Simulation summary

Q: What does rev-vdW-DF2 give for the band of the Si-O stretch of O bonded to Hf and Si (mixed with the antisymmetric Hf-O stretch of O bonded to Hf and Si; the lower in wavenumber of 2 such; one mode per cell) at the reacting site after the step Hf-O-H* + SiMe3(NMe2) → Hf-O-SiMe3* + HNMe2 (earlier: HfCl4 binds at O-H and loses Cl as HCl, then H2O replaces the grafted group's Cl with OH, releasing HCl (three times)) on OH-terminated α-cristobalite SiO2(101) with 4.9 single Si-OH groups per nm² (in-plane cell area of 1.6 nm²) (remark: not checked against measurements; another conformer than in r2SCAN+rVV10; the product may have lower forms)?
A: The IR intensity per cell from the dynamic dipole normal to the surface is 150 km/mol.